tetragonal Ag2MnI4 (P-42m), copper-on-manganese substitution (Cu_Mn), 1 in 4 by r²SCAN+D3(BJ) => substitution energy E_sub 2.41 eV
tetragonal Mn4Co5Ga (P4/mmm) by N12 => density of electronic states g(E) within roughly 0.4 eV on either side of the Fermi level 0.839 states/eV per atom, spin polarization near the Fermi level 65.60 %, maximum spin magnetic moment on a single atom 2.735 Bohr magnetons
monoclinic Sr3Ag2In9 (C2/m), neutral indium self-interstitial (In_i), 28-atom cell by DFT-LDA => density of electronic states g(E) within roughly 0.4 eV on either side of the Fermi level 0.348 states/eV per atom
Co3Pd (I4/mmm), (100) surface, 5.4 Å film by DFT (PBEsol) => density of electronic states g(E) within roughly 0.2 eV on either side of the Fermi level 1.492 states/eV per atom, spin polarization near the Fermi level -80.75 %, maximum spin magnetic moment on a single atom 1.980 Bohr magnetons